We ran transition-state theory on r²SCAN+rVV10 on the reaction Si-O + HF → Si-F + H-O of one molecule with one Si-O bond in BPSG (Si<sub>28</sub>B<sub>6</sub>P<sub>4</sub>O<sub>75</sub> model, Si:B:P = 14:3:2) (breaking one 1.63 Å bond, chosen for its low saddle-point energy, between an attacked Si with 4 O ligands and a leaving O linking 2 Si at an angle of 126°) (remark: not checked against measurements; the glass is a bond-switching model; the highest of 2 saddles; no tunnelling or back reaction) and found that its common logarithm of the preexponential factor A in s⁻¹ (T = 25 °C, zero-point contribution included) is 13.6, its base-10 logarithm of the unimolecular rate constant in s⁻¹ for reaction of the pre-reactive complex at 400 °C is 6.8, its log10 per-bond rate (s⁻¹, equilibrated with 1 bar of gas, 400 °C) is 1.9, its common logarithm of the preexponential factor A in s⁻¹ (T = 400 °C, zero-point contribution included) is 12.8, its base-10 logarithm of the unimolecular rate constant in s⁻¹ for reaction of the pre-reactive complex at 900 °C is 9.1 and its log10 per-bond rate (s⁻¹, equilibrated with 1 bar of gas, 900 °C) is 3.5.

When the reaction Si-CH3 + H2O → Si-OH + CH4 of one molecule with one Si-CH3 bond in porous organosilicate glass (SiCOH) with two methyl groups to three Si (modelled as Si27C18O45H54) (at one 1.84 Å bond picked for a low product, with the attacked Si bonded to 3 O and 1 C, and the leaving C to 3 H and 1 Si at angles of 110°, 111° and 111° to the bond) is calculated with transition-state theory on r²SCAN+rVV10 (remark: not checked against measurements; the glass is a bond-switching model; no tunnelling or back reaction), the common logarithm of the preexponential factor A in s⁻¹ (T = 25 °C, zero-point contribution included) is 13.6, the base-10 logarithm of the unimolecular rate constant in s⁻¹ for reaction of the pre-reactive complex at 400 °C is -2.7, the log10 per-bond rate (s⁻¹, equilibrated with 1 bar of gas, 400 °C) is -8.3, the common logarithm of the preexponential factor A in s⁻¹ (T = 400 °C, zero-point contribution included) is 12.5, the base-10 logarithm of the unimolecular rate constant in s⁻¹ for reaction of the pre-reactive complex at 900 °C is 3.4 and the log10 per-bond rate (s⁻¹, equilibrated with 1 bar of gas, 900 °C) is -2.6.

We ran transition-state theory on r²SCAN+rVV10 on the reaction Si-CH3 + CH3OH → Si-OCH3 + CH4 of one molecule with one Si-CH3 bond in hydrogenated amorphous silicon carbonitride (SiCN:H) with 39% H (modelled as Si36N22C28H54) (at one 1.87 Å bond picked as typical, with the attacked Si bonded to 1 H and 3 C, and the leaving C to 3 H and 1 Si at angles of 105°, 113° and 114° to the bond) (remark: not checked against measurements; the glass is a bond-switching model; no tunnelling or back reaction) and found that its common logarithm of the preexponential factor A in s⁻¹ (T = 25 °C, zero-point contribution included) is 14.5, its base-10 logarithm of the unimolecular rate constant in s⁻¹ for reaction of the pre-reactive complex at 400 °C is -5.6, its log10 per-bond rate (s⁻¹, equilibrated with 1 bar of gas, 400 °C) is -9.1, its common logarithm of the preexponential factor A in s⁻¹ (T = 400 °C, zero-point contribution included) is 13.3, its base-10 logarithm of the unimolecular rate constant in s⁻¹ for reaction of the pre-reactive complex at 900 °C is 2.1 and its log10 per-bond rate (s⁻¹, equilibrated with 1 bar of gas, 900 °C) is -3.1.

We ran transition-state theory on r²SCAN+rVV10 on the reaction Si-Si + HCl → Si-Cl + H-Si of one molecule with one Si-Si bond in amorphous hydrogenated silicon carbide (a-SiC:H) containing 42 at.% hydrogen (Si<sub>40</sub>C<sub>44</sub>H<sub>60</sub> model) (single representative site, bond length 2.4 Å, nearest neighbors 1 H, 1 C and 2 Si for the attacked Si and 3 C and 1 Si for the leaving Si, whose other bonds lie at 89°, 111° and 119° to the breaking bond) (remark: not checked against measurements; the glass is a bond-switching model; other bonds change too; the highest of 2 saddles; no tunnelling or back reaction) and found that its common logarithm of the preexponential factor A in s⁻¹ (T = 25 °C, zero-point contribution included) is 12.2, its base-10 logarithm of the unimolecular rate constant in s⁻¹ for reaction of the pre-reactive complex at 400 °C is 0.8, its log10 per-bond rate (s⁻¹, equilibrated with 1 bar of gas, 400 °C) is -5.3, its common logarithm of the preexponential factor A in s⁻¹ (T = 400 °C, zero-point contribution included) is 12.2, its base-10 logarithm of the unimolecular rate constant in s⁻¹ for reaction of the pre-reactive complex at 900 °C is 5.7 and its log10 per-bond rate (s⁻¹, equilibrated with 1 bar of gas, 900 °C) is -0.9.

We ran transition-state theory on r²SCAN+rVV10 on the reaction Si-F + HBr → Si-Br + HF of one molecule with one Si-F bond in amorphous Si<sub>36</sub>F<sub>8</sub>O<sub>68</sub> representing fluorosilicate glass (SiOF) with 7 at.% F (one bond (1.58 Å) selected as representative, nearest neighbors of the attacked Si: F 1.58 Å, O 1.60 Å, O 1.62 Å, O 1.62 Å, leaving F bonded to 1 Si) (remark: not checked against measurements; the glass is a bond-switching model; no tunnelling or back reaction) and found that its common logarithm of the preexponential factor A in s⁻¹ (T = 900 °C, zero-point contribution included) is 11.4.

When the reaction Si-H + NH3 → Si-NH2 + H2 of one molecule with one Si-H bond in hydrogenated amorphous silicon nitride (SiN:H) with 20% H (modelled as Si44N62H26) (at one 1.48 Å bond picked for a low transition state, with the attacked Si bonded to H at 1.48, N at 1.72, N at 1.73 and N at 1.75 Å, and the leaving H to 1 Si) is calculated with transition-state theory on r²SCAN+rVV10 (remark: not checked against measurements; the glass is a bond-switching model; the highest of 2 saddles; rough, as the saddle's unstable mode wasn't resolved; no tunnelling or back reaction), the common logarithm of the preexponential factor A in s⁻¹ (T = 900 °C, zero-point contribution included) is 12.6.

When the reaction Si-N + H2O → Si-OH + H-N of one molecule with one Si-N bond in silicon-rich a-SiN:H ([H] = 13 at.%, cell composition Si<sub>52</sub>N<sub>56</sub>H<sub>16</sub>) (at one 1.81 Å bond picked for a low product, with the attacked Si bonded to 1 H, 2 N and 1 Si, and the leaving N to 3 Si at angles of 107° and 133° to the bond) is calculated with transition-state theory on r²SCAN+rVV10 (remark: not checked against measurements; the glass is a bond-switching model; no tunnelling or back reaction), the common logarithm of the preexponential factor A in s⁻¹ (T = 25 °C, zero-point contribution included) is 12.8, the base-10 logarithm of the unimolecular rate constant in s⁻¹ for reaction of the pre-reactive complex at 400 °C is 4.3, the common logarithm of the preexponential factor A in s⁻¹ (T = 400 °C, zero-point contribution included) is 11.8, the base-10 logarithm of the unimolecular rate constant in s⁻¹ for reaction of the pre-reactive complex at 900 °C is 7.2 and the common logarithm of the preexponential factor A in s⁻¹ (T = 900 °C, zero-point contribution included) is 11.5.